NiFeN (P4/mmm, tetragonal) | r2SCAN meta-GGA | elastic constant C11: 315 GPa | elastic constant C12: 128 GPa | elastic constant C13: 107 GPa | elastic constant C33: 511 GPa | elastic constant C44: 57.1 GPa | elastic constant C66: 127 GPa
Y5AlSi2 (I4/mcm, tetragonal) | r2SCAN meta-GGA | elastic constant C11: 117 GPa | elastic constant C12: 8.6 GPa | elastic constant C13: 46.4 GPa | elastic constant C33: 97.4 GPa | elastic constant C44: 49.1 GPa | elastic constant C66: 36.1 GPa
ZrMoGe (Pnma, orthorhombic) | r2SCAN meta-GGA | elastic constant C44: 109 GPa | elastic constant C55: 93.6 GPa | elastic constant C66: 134 GPa
CaCu4Au (F-43m, cubic) | r2SCAN meta-GGA | elastic constant C11: 153 GPa | elastic constant C12: 87.2 GPa | elastic constant C44: 36.7 GPa
Zr6CuGa2 (P-62m, hexagonal) | r2SCAN meta-GGA | elastic constant C11: 185 GPa | elastic constant C12: 73.8 GPa | elastic constant C13: 81.6 GPa | elastic constant C33: 163 GPa | elastic constant C44: 52.5 GPa
Ca2ZrSnO6 (R3, rhombohedral) | r2SCAN meta-GGA | elastic constant C15: -1.5 GPa
La2ZnTiO6 (P21/c) | r2SCAN meta-GGA | elastic constant C11: 285 GPa | elastic constant C12: 118 GPa | elastic constant C13: 136 GPa | elastic constant C22: 220 GPa | elastic constant C23: 119 GPa | elastic constant C33: 252 GPa
La2Ir5Zn5 (Pmmm, orthorhombic) | r2SCAN meta-GGA | elastic constant C44: 58.7 GPa | elastic constant C55: 53.7 GPa | elastic constant C66: 78.3 GPa
Mg2AgGaAl (P21/m, monoclinic) | r2SCAN meta-GGA | elastic constant C44: 43.1 GPa | elastic constant C55: 6.4 GPa | elastic constant C66: 23.8 GPa | elastic constant C15: -8.0 GPa | elastic constant C25: 4.5 GPa | elastic constant C35: 9.1 GPa
ScTi5N6 (C2/m, monoclinic) | r2SCAN meta-GGA | elastic constant C46: 20.3 GPa
Ti2CuSi2 (C2/m, monoclinic) | r2SCAN meta-GGA | elastic constant C44: 113 GPa | elastic constant C55: 95.5 GPa | elastic constant C66: 105 GPa | elastic constant C15: 14.4 GPa | elastic constant C25: -4.7 GPa | elastic constant C35: 3.2 GPa
Ni5Ir (C2/m) | r2SCAN meta-GGA | elastic constant C46: 4.1 GPa